{"compound": "bare TiN(100)", "system": "surface Ti atom (bonded to 5 N, and to S of the adsorbate; 0.1 Å below the adsorbate-free surface's top heavy atom) beside intact adsorbed PhSH, coverage 0.86 per nm²", "method": "PBEsol ΔSCF on r²SCAN+rVV10 geometries", "remark": "its lab check passed, but had no case like this; its calibration, in a metal, may not carry over", "Ti 2p3/2 core-level binding energy relative to E_F (calibrated against one experimental peak) [eV]": 454.80}
{"compound": "bare (001) surface of C54-TiSi2", "system": "surface Ti atom (bonded to 8 Si, and to N of the adsorbate; level with the adsorbate-free surface's top heavy atom) beside intact adsorbed NH3, coverage 0.64 per nm²", "method": "r²SCAN ΔSCF on r²SCAN+rVV10 geometries", "remark": "its lab check passed, but had no case like this; the thin slab distorts; the surface is metastable, as it has a lower form; its calibration, in a metal, may not carry over", "Ti 2p3/2 core-level binding energy relative to E_F (calibrated against one experimental peak) [eV]": 454.01}